Compound; Space group; Theory; Result
ZnIr2HfLa; I-4m2, #119; r²SCAN; "mean Bader basin volume (La) 21.0 Å³; mean Bader basin volume (Hf) 14.5 Å³; mean Bader basin volume (Ir) 25.8 Å³; mean Bader basin volume (Zn) 14.6 Å³"
LiAcOI2; P4/nmm; r²SCAN+rVV10 shifted to the HSE06 gap; "onset of direct absorption at 1 per μm 5.07 eV; calculated onset above band gap 0.85 eV; onset of direct absorption at 10 per μm 5.41 eV; direct absorption at 589 nm 0.00 per μm; efficiency of an ideal solar cell 0.5 μm thick by direct absorption 0.0 %"
AuSr2N; R-3m, #166; r²SCAN shifted to the HSE06 gap; "calculated onset above band gap 0.03 eV; onset of direct absorption at 10 per μm 2.08 eV; direct absorption at 589 nm 11 per μm; efficiency of an ideal solar cell 0.5 μm thick by direct absorption 31.6 %"
In3V2Zr4C3; C2/c, #15; r²SCAN; "plasma frequency 1.95 eV; rms Fermi velocity 2.36 ×10⁵ m/s; resistivity times mean free path 33.9 ×10⁻¹⁶ Ω m²; lowest plasma frequency 1.60 eV; highest plasma frequency 2.18 eV; resistivity times mean free path along best axis 27.7 ×10⁻¹⁶ Ω m²"